Compound	Space group	Theory	States at the Fermi level [per eV per atom]
Y<sub>2</sub>Ga<sub>9</sub>Sn	P4/mmm	r²SCAN	0.44
Sc<sub>8</sub>As<sub>3</sub>P<sub>3</sub>S	R-3m	r²SCAN	0.34
Rb<sub>2</sub>Pu<sub>3</sub>Se<sub>6</sub>	C2/m	r2SCAN+rVV10	0.51
Ca<sub>2</sub>AgOsO<sub>6</sub>	R3	r²SCAN	0.40
MgPt<sub>2</sub>Ga	I4/mmm	r²SCAN	0.20
Ca<sub>12</sub>MgCu<sub>6</sub>	Im-3	r²SCAN	0.68
ZrCuSi2	P4/nmm	r²SCAN	0.36
Ca3LaMg4	P4/mmm	r²SCAN	0.79
La<sub>2</sub>Ni<sub>3</sub>	Immm	r²SCAN	0.53
Hf2FePd	P4/mmm	r²SCAN	0.55
Nb<sub>6</sub>VAl	Cmmm	r²SCAN	0.94
Pt<sub>9</sub>Sn<sub>2</sub>Ge	P4/mmm	r²SCAN	0.32
BaRuAuP	P4/nmm	r²SCAN	0.36
YFeRu	Imma	r²SCAN	0.73
Li3Cr2ZrS6	C2/m	r²SCAN	0.42
Mg<sub>2</sub>AgZn<sub>16</sub>	R3m	r²SCAN	0.26